DFT results

We ran DFT-LDA on Sn3Te4 [C2/m] and found that its density of electronic states g(E) within roughly 0.2 eV on either side of the Fermi level is 0.548 states/eV per atom.

When Ba3RuFe2O9 [P-3m1] is calculated with DFT (PBEsol), the lattice parameter a is 5.558 Å, the lattice constant c is 6.819 Å, the crystallographic density Dx is 6.997 g/cm³ and the nearest-neighbor distance averaged over all atoms is 2.121 Å.

When ZrMo2SiC4 [P3m1] ((11-20) biaxial strain, ε = +1%) is calculated with TM, the density of electronic states g(E) within roughly 0.2 eV on either side of the Fermi level is 0.339 states/eV per atom.

We ran SOGGA on Ag2AsOF5 [Imm2] (remark: doubtful) and found that its hole eff. mass (directional harmonic avg.) is 8.924 m_e.

We ran HSE06 hybrid DFT on KLaZr2O6 [Amm2] and found that its computed electronic band gap is 4.81 eV.

When SrCu2O2 [I41/amd] is calculated with DFT (PBEsol), the computed electronic band gap is 1.76 eV. When it is measured, the band gap is 3.3 eV (298 K).

We ran PET-OMat-S (machine-learned potential) on Sr4Pt3P [Pmm2] and found that its average volume per atom is 27.3 Å3/atom.

We ran DFT-LDA on Cr4CoRh [F-43m] (remark: doubtful: it includes the strain energy of another functional's geometry) and found that its enthalpy of formation is 0.11 eV/atom.